## bare (110) face of tungsten, SiH3(NSi2H6) adsorbed on a full inhibitor layer of aniline (bound by aniline → C6H6N* + ½ H2; 2.7 per nm²), less one molecule per cell,, supercell area of 1.48 nm²
transition-state theory on optB88-vdW//r2SCAN+rVV10 results
remark: not checked against measurements; with estimated vibrations
Arrhenius activation energy for molecular desorption (250 °C): 3.10 eV
log10(k_des/s⁻¹) for molecular desorption at 150 °C: -15.4
log10(k_des/s⁻¹) for molecular desorption at 250 °C: -8.3
log10(k_des/s⁻¹) for molecular desorption at 350 °C: -3.5

## methylated amorphous SiO2 (a model of SiOCH), with 2.8 Si-CH3 and 1.4 OH per nm², Si(NCO)4 adsorbed, 1.45 nm² cell
transition-state theory on r2SCAN+rVV10 results
remark: not checked against measurements; one patch of a glass that a learned potential made; the slab may have a lower form
Arrhenius activation energy for molecular desorption (250 °C): 0.82 eV
log10 of the pre-exponential factor for molecular desorption in s⁻¹ at 250 °C: 19.5
log10(k_des/s⁻¹) for molecular desorption at 150 °C: 9.7
log10(k_des/s⁻¹) for molecular desorption at 250 °C: 11.6
log10(k_des/s⁻¹) for molecular desorption at 350 °C: 12.8

## product state of O-H* + Ru(EtCp)(NC4H4) → O-Ru(EtCp)* + pyrrole on a-Ta2O5 at 4.7 OH nm⁻², H2 adsorbed, supercell area of 1.27 nm²
transition-state theory on HSE06-D3(BJ)//r2SCAN+rVV10 results
remark: not checked against measurements; one patch of a glass that a learned potential made; the slab has a lower form
Arrhenius activation energy for molecular desorption (250 °C): 0.28 eV
log10(k_des/s⁻¹) for molecular desorption at 150 °C: 12.1
log10(k_des/s⁻¹) for molecular desorption at 250 °C: 12.7

## bare TiN(100), Mo(CO)6 adsorbed on a full inhibitor layer of trimethoxy(propyl)silane (bound by Si(nPr)(OMe)3 → SiC5H13O2* + CH3O*; 1.7 per nm²), 1.78 nm² cell
transition-state theory on optB88-vdW//r2SCAN+rVV10 results
remark: not checked against measurements; with estimated vibrations
Arrhenius activation energy for molecular desorption (250 °C): 0.71 eV
log10(k_des/s⁻¹) for molecular desorption at 150 °C: 10.4
log10(k_des/s⁻¹) for molecular desorption at 250 °C: 12.1